{"formula": "LaPdSn", "sg": "P-62m", "xc": "GGA-PBEsol", "phonon-limited resistivity along the most conductive direction at 300 K [μΩ·cm]": 30.27, "ratio of the largest to the smallest principal resistivity": 2.06, "phonon contribution to the electrical resistivity at 77 K (Ziman formula) [μΩ·cm]": 9.39, "phonon-limited temperature coefficient of resistivity α (300 K) [% per K]": 0.34, "Drude relaxation time at 300 K [fs]": 25.1, "ħω_p (PBEsol) [eV]": 2.06}
{"formula": "LuSb2Y", "sg": "R-3m", "xc": "GGA-PBEsol", "phonon-limited resistivity along the most conductive direction at 300 K [μΩ·cm]": 17.12, "ratio of the largest to the smallest principal resistivity": 1.00, "phonon contribution to the electrical resistivity at 77 K (Ziman formula) [μΩ·cm]": 2.86, "phonon-limited temperature coefficient of resistivity α (300 K) [% per K]": 0.36, "Drude relaxation time at 300 K [fs]": 35.2, "ħω_p (PBEsol) [eV]": 2.85}
{"formula": "H2RhSr", "sg": "P4/mmm", "xc": "r2SCAN meta-GGA", "phonon-limited resistivity along the most conductive direction at 300 K [μΩ·cm]": 3.00}
{"formula": "CoPaRuSi2", "sg": "I-4m2", "xc": "GGA-PBEsol", "phonon-limited resistivity along the most conductive direction at 300 K [μΩ·cm]": 23.14, "ratio of the largest to the smallest principal resistivity": 2.34, "phonon contribution to the electrical resistivity at 77 K (Ziman formula) [μΩ·cm]": 5.39, "phonon-limited temperature coefficient of resistivity α (300 K) [% per K]": 0.38, "Drude relaxation time at 300 K [fs]": 20.3, "ħω_p (PBEsol) [eV]": 2.54}
{"formula": "NiAs-type BiPt", "sg": "P6_3/mmc", "xc": "GGA-PBEsol", "phonon-limited resistivity along the most conductive direction at 300 K [μΩ·cm]": 9.81, "ratio of the largest to the smallest principal resistivity": 1.51, "phonon contribution to the electrical resistivity at 77 K (Ziman formula) [μΩ·cm]": 2.45, "phonon-limited temperature coefficient of resistivity α (300 K) [% per K]": 0.34, "Drude relaxation time at 300 K [fs]": 8.7, "ħω_p (PBEsol) [eV]": 7.14}
{"formula": "BaAl2", "sg": "P6/mmm", "xc": "r2SCAN meta-GGA", "phonon-limited resistivity along the most conductive direction at 300 K [μΩ·cm]": 47.92, "ratio of the largest to the smallest principal resistivity": 3.64, "r2SCAN electron-phonon resistivity at 77 K in the Ziman approximation [μΩ·cm]": 10.12, "phonon-limited temperature coefficient of resistivity α (r2SCAN, 300 K) [% per K]": 0.37, "r2SCAN Drude scattering time τ at 300 K [fs]": 10.2, "unscreened plasma frequency ω_p from the r²SCAN functional [eV]": 2.75}
{"formula": "Co2NiBe5", "sg": "P4/mmm", "xc": "GGA-PBEsol", "phonon-limited resistivity along the most conductive direction at 300 K [μΩ·cm]": 8.72, "ratio of the largest to the smallest principal resistivity": 2.10, "phonon contribution to the electrical resistivity at 77 K (Ziman formula) [μΩ·cm]": 0.97, "phonon-limited temperature coefficient of resistivity α (300 K) [% per K]": 0.44, "Drude relaxation time at 300 K [fs]": 17.1, "ħω_p (PBEsol) [eV]": 5.20}
{"formula": "ThSbAs", "sg": "P4/nmm", "xc": "GGA-PBEsol", "phonon-limited resistivity along the most conductive direction at 300 K [μΩ·cm]": 12.50, "ratio of the largest to the smallest principal resistivity": 1.84, "line resistivity at 8 nm linewidth and 300 K (square cross-section) [μΩ·cm]": 38.7}